hydrogen-passivated Si0.5Ge0.5(100)-2×1 surface with a single H bonded to every dimer atom, etch step (*Ge)2(*GeH)SiF + HF(g) + H2O(g) → (*Ge)(*GeH)SiF2 + *GeH + H2O(g) (HF breaking the Si-Ge back bond, with H2O as the proton's relay), Si center, neighbors before reaction F (1.61 Å), Ge (2.38 Å), Ge (2.39 Å) and Ge (2.45 Å), scission of the 2.39 Å bond, 1.22 nm² cell by r2SCAN+rVV10 (remark: one random arrangement of the alloy; the saddle covers only a later part of the step) => change in the slab's outward dipole per simulation cell on going from the unreacted surface to the saddle point 0.24 e Å, Hirshfeld (stockholder) charge of the reacting germanium atom in the activated complex -0.09 e, Hirshfeld (stockholder) charge of the reacting silicon atom in the activated complex 0.28 e, Hirshfeld (stockholder) charge of the reacting fluorine atom in the activated complex -0.16 e, Hirshfeld (stockholder) charge of the reacting oxygen atom in the activated complex -0.09 e
α-cristobalite SiO2(101) with 4.9 single silanols per nm², etch step (*O)SiCl3 + HF(g) → *OH + SiCl3F(g) (HF breaking the last Si-O back bond; once the site has reacted with 2 HCl), 1.63 nm² cell by r2SCAN+rVV10 => Δμ_⊥ per cell (outward positive, post-step minus pre-step surface, any gas product gone) -0.05 e Å